Simulation summary

1. Ge dangling bond (O_3≡Ge•) near the nitrided GeO2/Ge(001) interface, 5.1 Å into the amorphous GeO2 from interface 1, total charge 0, reaction: Ge• + HF → Ge-F + H: DFT-HSE06 (remark: one path at one site in one model; the released atom ends up bonded, not free; an end point may not be fully relaxed; not checked against measurements) ΔEIS vs. DB⁰ + HF(g) -0.20 eV
2. SiO2/Si0.5Ge0.5(001) strained to Si, Si dangling bond (backed by two Si and one Ge, a centre of the Pb family) near the interface, 0.9 Å into the Si0.5Ge0.5 from interface 1, total charge 0, reaction: Si• + HF → Si-F + H: DFT-r2SCAN (remark: one path at one site in one model; the released atom ends up bonded, not free; an end point may not be fully relaxed; not checked against measurements) ΔEIS vs. DB⁰ + HF(g) -0.30 eV